{"formula": "monoclinic AlGaB4N6", "sg": "Pm", "case": "(001)-plane biaxial strain: -3%", "xc": "HSE06@PBE", "calculated bandgap energy [eV]": 3.66}